First-principles data

1. (112)[1-10] symmetric tilt boundary of a θ-CuAl2 bicrystal with hydrogen in interstitial boundary sites, solute coverage 1.21 atoms/nm²: DFT-PBEsol (remark: not checked against measurements; may include another fault beside the boundary; a lower structure may exist) lowest segregation energy relative to the same kind of site in bulk CuAl2 (negative if bound) -0.10 eV